Calculated properties

| Crystal | Space group | Case | Functional | Remark | Net spin on the atom (in its Voronoi cell) [electrons] | Net d spin on the atom (in its PAW sphere) [electrons] |
|---|---|---|---|---|---|---|
| polar orthorhombic HfO<sub>2</sub> | Pca2<sub>1</sub> | hafnium vacancy defect (Vac<sub>Hf</sub>), charge -1, spin 1/2, about C1 symmetry, nucleus: Hf with 7 O at 2.06 to 2.39 Å, 3.23 Å from the atom with the most spin | HSE06 | the state is in doubt; the electron may be partly the host's own | -0.003 | -0.002 |